Computed values

Crystal	Space group	System	Method	Computed Eg [eV]	observed
Lu2BaSe4	Pnma, orthorhombic	-	DD-r2SCANH with spin-orbit coupling	2.40	-
Zn2CaF6	Pbcn, orthorhombic	-	HSE06 hybrid DFT	6.96	-
TiPb3O5	P1, triclinic	-	G0W0 with spin-orbit coupling	3.75	-
cubic SnCa2	Fm-3m, cubic	-	HSE06 hybrid DFT	1.04	SnCa2 (Pnma): band gap = 0.9 eV (298 K)
Sr4LiB3N6	Im-3m, cubic	-	HSE06 hybrid DFT	3.21	-
Ti4PbC3	P63/mmc	-	r2SCAN+rVV10	0.00	-
PdNiCuO4	Imma, orthorhombic	-	r2SCAN+U	0.08	-
rhombohedral As2Te3	-	spin polarization neglected	r2SCAN meta-GGA	0.40	As2Te3 (C2/m): band gap = 1.0 eV (298 K)